DFT results

Within r2SCAN+rVV10, cadmium diarsenide (space group P-3m1, #164) is found to have a shear modulus of 23 GPa and a Young's modulus of 60 GPa.
SrMg2O3 (space group Immm, #71) was studied in DFT (r2SCAN), where its shear modulus equals 76 GPa and its Young's modulus equals 189 GPa.
CdI2-type nickel(IV) oxide was studied in r2SCAN+U+rVV10, where its shear modulus equals 54 GPa and its Young's modulus equals 134 GPa.
Within DFT (r2SCAN), Dy3Ni4Sn4 (space group Immm, #71) is found to have a shear modulus of 50 GPa and a Young's modulus of 129 GPa.
Within DFT (r2SCAN), HfTi3As2 (space group I4mm, #107) is found to have a shear modulus of 71 GPa and a Young's modulus of 184 GPa.
Sc2Ta3Ge4 (space group Pnma) was studied in DFT (r2SCAN), where its shear modulus equals 93 GPa and its Young's modulus equals 232 GPa.
Ti2NbC3 (space group P-3m1, #164) was studied in DFT (r2SCAN), where its shear modulus equals 207 GPa and its Young's modulus equals 498 GPa.
Within DFT (r2SCAN), BiAl(BO3)2 (space group C2, #5) is found to have a shear modulus of 20 GPa and a Young's modulus of 50 GPa.
Within DFT (r2SCAN), Cu8Si (space group Cmcm) is found to have a shear modulus of 56 GPa and a Young's modulus of 152 GPa.
Within DFT (r2SCAN), GdFeSi (space group P4/nmm) is found to have a shear modulus of 52 GPa and a Young's modulus of 129 GPa.
Rh7Zn (space group Fm-3m, #225) was studied in DFT (r2SCAN), where its shear modulus equals 131 GPa and its Young's modulus equals 336 GPa.
Within r2SCAN+rVV10, Ni3Cu7 (space group R-3m, #166) is found to have a shear modulus of 73 GPa and a Young's modulus of 195 GPa.
Within r2SCAN+U+rVV10, MnSn2I6 (space group P-31m, #162) is found to have a shear modulus of 8 GPa and a Young's modulus of 20 GPa.
Within DFT (r2SCAN), TiAg20Au15 (space group Pmm2, #25) is found to have a shear modulus of 30 GPa and a Young's modulus of 83 GPa.
Within DFT (r2SCAN), Ga2Si2O7 (space group P21/c) is found to have a shear modulus of 71 GPa and a Young's modulus of 181 GPa.
Ag2Zn(CO3)2 (space group R-3) was studied in r2SCAN+rVV10, where its shear modulus equals 22 GPa and its Young's modulus equals 61 GPa.
Within r2SCAN+rVV10, RaSc2O2 (space group I4/mmm, #139) is found to have a shear modulus of 24 GPa and a Young's modulus of 59 GPa.
germanium disulphide (space group P4_2/nmc, #137) was studied in r2SCAN+rVV10, where its shear modulus equals 19 GPa and its Young's modulus equals 49 GPa. Measurements on GeS2 (amorphous) find a shear modulus of 6.06 GPa (glass, listed for glass transition range) and a Young's modulus of 20 GPa.
double perovskite NiMnSc2O6 was studied in r2SCAN+U, where its shear modulus equals 95 GPa and its Young's modulus equals 246 GPa.
Within DFT (r2SCAN), Ac4AsTe3 (space group Cmmm, #65) is found to have a shear modulus of 28 GPa and a Young's modulus of 72 GPa.
BaSm2O4 (space group Pnma, #62) was studied in DFT (r2SCAN), where its shear modulus equals 56 GPa and its Young's modulus equals 143 GPa.
Ba6La2Al4O15 (space group Cc) was studied in DFT (r2SCAN), where its shear modulus equals 44 GPa and its Young's modulus equals 114 GPa.
Within DFT (PBEsol), La2Ni2Zn (space group Immm, #71) is found to have a shear modulus of 22 GPa and a Young's modulus of 61 GPa.
TbAuCd (space group P-62m, #189) was studied in DFT (r2SCAN), where its shear modulus equals 26 GPa and its Young's modulus equals 72 GPa.
Cs2MgSnTe4 (space group I-42m, #121) was studied in r2SCAN+rVV10, where its shear modulus equals 11 GPa and its Young's modulus equals 28 GPa.
ZnBeGe2N4 (space group Pc) was studied in DFT (r2SCAN), where its shear modulus equals 126 GPa and its Young's modulus equals 310 GPa.
Within DFT (r2SCAN), TaMoB3 (space group Cmcm, #63) is found to have a shear modulus of 219 GPa and a Young's modulus of 534 GPa.
Within DFT (r2SCAN), Ti5Pd (space group Cmmm, #65) is found to have a shear modulus of 46 GPa and a Young's modulus of 122 GPa.
Ca3Pt8Hg (space group R3m) was studied in r2SCAN+rVV10, where its shear modulus equals 68 GPa and its Young's modulus equals 180 GPa.
Within DFT (r2SCAN), Ni13Zn3 (space group I4/mmm, #139) is found to have a shear modulus of 86 GPa and a Young's modulus of 226 GPa.
La2Ni2Si2C (space group C2/m, #12) was studied in DFT (r2SCAN), where its shear modulus equals 39 GPa and its Young's modulus equals 102 GPa.
SrCuBi (space group P6_3/mmc, #194) was studied in DFT (PBEsol), where its shear modulus equals 31 GPa and its Young's modulus equals 76 GPa.